First-principles data

Within B3LYP, hcp Tm (P63/mmc) (remark: 4f moments left out) is found to have a net magnetization of 0.6 Bohr magnetons per atom. Experiment gives Tm (P63/mmc) a saturation moment per atom of 7.1 μB (hcp).